Computed values

With ωB97M-V//ωB97X-D3(BJ), we obtain for the gas-phase dissociative ionization e⁻ + Rh(iPr-amd)(CO) → Rh(CO)⁺ + iPr-amd + 2 e⁻ (iPr-amd: N,N'-diisopropylacetamidinato) (remark: not checked against measurements) a thermochemical onset at 0 K of 10.82 eV.

With r2SCAN-D4//ωB97X-D3(BJ), we obtain for the gas-phase DEA reaction PtBr2(CO) + e⁻ → PtBr(CO)⁻ + Br (remark: not checked against measurements) a thermochemical onset at 0 K of -1.24 eV.

Calculations on the gas-phase dissociative electron attachment e⁻ + GaMe2(NSi2H6) → GaMe2 + NSi2H6⁻ with PBE0-D3(BJ)//ωB97X-D3(BJ) (remark: not checked against measurements) yield a thermochemical onset at 0 K of 1.30 eV.

With B2GP-PLYP-D3(BJ)//ωB97X-D3(BJ), we obtain for Br⁺ fragment ion production via e⁻ + CF2Br → CF2 + Br⁺ + 2e⁻ in the gas phase (remark: not checked against measurements) a thermochemical onset at 0 K of 13.11 eV.

Calculations on the gas-phase reaction e + SnCl2(AsH3) → AsH3⁺ + SnCl2 + 2e with ωB97M-V//ωB97X-D3(BJ) (remark: not checked against measurements) yield a thermochemical onset at 0 K of 10.03 eV.

With B2GP-PLYP-D3(BJ)//ωB97X-D3(BJ), we obtain for the gas-phase dissociative ionization e⁻ + Ru(CO)3(py) → Ru(CO)3 + pyridine⁺ + 2 e⁻ (py: pyridine) (remark: not checked against measurements) a thermochemical onset at 0 K of 10.95 eV.

With r2SCAN-D4//ωB97X-D3(BJ), we obtain for gas-phase negative ion formation via e⁻ + WO2Br2 → WO2Br + Br⁻ (remark: not checked against measurements) a thermochemical onset at 0 K of 0.78 eV.

Calculations on the gas-phase dissociative ionization e⁻ + Rh(SiH3)(CO) → Rh(CO)⁺ + SiH3 + 2 e⁻ with B2GP-PLYP-D3(BJ)//ωB97X-D3(BJ) (remark: not checked against measurements) yield a thermochemical onset at 0 K of 11.03 eV.

With ωB97M-V//ωB97X-D3(BJ), we obtain for the gas-phase dissociative electron attachment e⁻ + ZrCpCl → ZrCl⁻ + Cp (remark: not checked against measurements) a thermochemical onset at 0 K of 3.85 eV.

Calculations on the gas-phase dissociative ionization e⁻ + As(OMe) → As + OCH3⁺ (rearranged) + 2 e⁻ with ωB97M-V//ωB97X-D3(BJ) (remark: not checked against measurements) yield a thermochemical onset at 0 K of 9.86 eV.

With PBE0-D3(BJ)//ωB97X-D3(BJ), we obtain for e + InF(OH) → F + In(OH)+ + 2e (dissociative ionization, gas phase) (remark: not checked against measurements) a thermochemical onset at 0 K of 11.79 eV.

Calculations on the gas-phase DEA reaction MoOF3 + e⁻ → MoF3⁻ + O with PBE0-D3(BJ)//ωB97X-D3(BJ) (remark: not checked against measurements; a ground state's spin is unsure) yield a thermochemical onset at 0 K of 4.59 eV.